monoclinic WVSi4 [C2/m], under biaxial strain of +2% in the (001) plane; DFT (PBE); a: 8.628 Å; lattice constant b: 3.259 Å; lattice constant c: 6.294 Å; ρ: 7.043 g/cc; mean NN distance: 2.589 Å; minimum distance from V to its nearest neighbors: 2.579 Å
hexagonal ordered GaSe0.5S0.5 [P63mc], under uniaxial strain of +1% in the [1-100] direction; PBE+D3(BJ); a: 3.705 Å; lattice constant c: 15.65 Å; ρ: 4.500 g/cc; mean NN distance: 2.410 Å; minimum distance from Ga to its nearest neighbors: 2.372 Å; largest Ga–ligand distance in the first coordination shell: 2.456 Å
Ga6N3P2As [P3m1], +2.4% biaxial strain in the (0001) plane; r2SCAN meta-GGA; a: 3.628 Å; lattice constant c: 17.41 Å; ρ: 4.997 g/cc; mean NN distance: 2.102 Å; minimum distance from As to its nearest neighbors: 2.349 Å; largest As–ligand distance in the first coordination shell: 2.457 Å
ZrTiCl8 [P2]; r2SCAN+D3(BJ); a: 6.071 Å; lattice constant b: 7.259 Å; lattice constant c: 6.194 Å; ρ: 2.710 g/cc; mean NN distance: 2.323 Å; β (conventional cell): 108.4 °